Calculated properties

At the r2SCAN meta-GGA level, the (112̄0) surface of Ru₄Rh₃Ni in P6̄m2 (6.7 Å slab) shows a mean NN distance of 2.530 angstrom, a film thickness measured between the outermost atomic centers of 5.214 angstrom and a minimum nearest-neighbour distance of 2.365 angstrom.

At the DFT (PBEsol) level, the (110) surface of Zr₄CrZn₃ in P4/mmm (4.6 Å slab) shows a mean NN distance of 2.680 angstrom, a film thickness measured between the outermost atomic centers of 3.067 angstrom and a minimum nearest-neighbour distance of 2.518 angstrom.

According to r2SCAN meta-GGA, the (112̄0) surface of Ba₂SrCa in R3m (4.2 Å slab) has a mean NN distance of 4.223 angstrom, a film thickness measured between the outermost atomic centers of 2.712 angstrom and a minimum nearest-neighbour distance of 4.073 angstrom.

At the DFT (PBEsol) level, the (110) surface of MnCoPtGa in F4̄3m (4.2 Å slab) shows a mean NN distance of 2.492 angstrom, a film thickness measured between the outermost atomic centers of 2.408 angstrom and a minimum nearest-neighbour distance of 2.453 angstrom.

According to DFT (PBEsol), a (101) film of CoIn2 (about 8 Å thick, with Ir for the outermost Co) has a mean NN distance of 2.616 angstrom, a thickness excluding van der Waals radii of 7.191 angstrom and a distance from a substituted site to the nearest host atom in the film of 2.626 angstrom.

At the HSE06 hybrid DFT level, the (010) surface of GaAl₂Sb₃ in Cc (19.5 Å slab) shows a mean NN distance of 2.654 angstrom, a film thickness measured between the outermost atomic centers of 17.94 angstrom and a minimum nearest-neighbour distance of 2.630 angstrom.

At the DFT (PBEsol) level, the (001) surface of palladium phosphide sulfide (PdPS) in P2₁3 (11.6 Å slab) shows a mean NN distance of 2.203 angstrom, a film thickness measured between the outermost atomic centers of 9.949 angstrom and a minimum nearest-neighbour distance of 2.107 angstrom.

According to HSE06 hybrid DFT, the (001) surface of KAsF6 in C2/m (12.6 Å film) has a mean NN distance of 1.872 angstrom, a film thickness measured between the outermost atomic centers of 10.83 angstrom and a minimum nearest-neighbour distance of 1.727 angstrom.